Calculated properties

| crystal | functional | remark | result |
|---|---|---|---|
| La3Sn7 on AlGaN2(10-10) | r²SCAN with HSE06 band edges | this method failed its lab check | n-SBH 2.15 eV; p-SBH 2.04 eV |
| c-BN(001) covered by HfGa₃ | r²SCAN with HSE06 band edges | this method failed its lab check | n-SBH 2.77 eV; p-SBH 3.01 eV |
| AlAs(110) [F-43m] covered by AuSn(10-11) [P6₃/mmc] | r²SCAN+rVV10 with HSE06 band edges | this method failed a lab check: a barrier's change between two metals on one substrate | n-SBH 1.01 eV; p-SBH 0.97 eV |
| ZrSe₃(001) [P2₁/m] covered by Pd₁₆S₇(110) [I-43m] | r²SCAN+rVV10 with HSE06 band edges | this method failed a lab check: a barrier's change between two metals on one substrate | n-SBH 0.30 eV; p-SBH 0.65 eV |
| amorphous Zn0.6Al0.4O0.73N0.31 on 4H-SiC | r²SCAN with hybrid band edges | a learned potential made the glass; this method failed a lab check: barrier for electrons | ΔEc (barrier for electrons) -0.806 eV |
| monolayer SnO supported on Mo(110) | r²SCAN+rVV10 with HSE06 band edges | this method failed a lab check: a barrier's change between two contacts, against spectra | n-SBH 1.776 eV; p-SBH 2.213 eV |
| monolayer InSe supported on Y(10-10) | r²SCAN+rVV10 with HSE06 band edges | the sheet didn't stay whole; this method failed a lab check: a barrier's change between two contacts, against spectra | n-SBH 1.19 eV; p-SBH 1.222 eV |
| Mg₂SiO₄(100) [Pnma] covered by LaBi(100) [Fm-3m] | r²SCAN+rVV10 with HSE06 band edges | this method failed a lab check: a barrier's change between two metals on one substrate | n-SBH 2.51 eV; p-SBH 4.27 eV |
| Fe(110) on HfO2(111) (baddeleyite structure) | r²SCAN+rVV10 with HSE06 band edges | - | n-SBH 1.61 eV |
| amorphous Si0.8Al0.2O0.76N0.76 on GaN | r²SCAN with hybrid band edges | a learned potential made the glass; this method failed a lab check: barrier for electrons | ΔEc (barrier for electrons) 2.784 eV |
| TiRe on ZnO(0001) | r²SCAN with HSE06 band edges | this method failed its lab check | n-SBH -0.61 eV; p-SBH 3.11 eV |
| AgIn₅Se₈(001) [P-42m] covered by Pt₂Si(100) [I4/mmm] | r²SCAN+rVV10 with HSE06 band edges | this method failed a lab check: a barrier's change between two metals on one substrate | n-SBH 0.00 eV; p-SBH 1.19 eV |
| MgLa on β-Ga2O3(100) | r²SCAN with HSE06 band edges | this method failed its lab check | n-SBH 0.08 eV; p-SBH 4.10 eV |
| P63/mmc Tc(0001) on R3m GeTe(11-20) | r²SCAN+rVV10 with HSE06 band edges | this method failed a lab check: a barrier's change between two metals on one substrate | n-SBH 0.35 eV |
| P6/mmm YSi2(10-11) on C2/c SnNb2O6(100) | r²SCAN+rVV10 with HSE06 band edges | this method failed a lab check: a barrier's change between two metals on one substrate | n-SBH 0.92 eV; p-SBH 1.56 eV |
| AlP(001) covered by Sc₃RuC₄ | r²SCAN with HSE06 band edges | this method failed its lab check | n-SBH 0.30 eV; p-SBH 1.96 eV |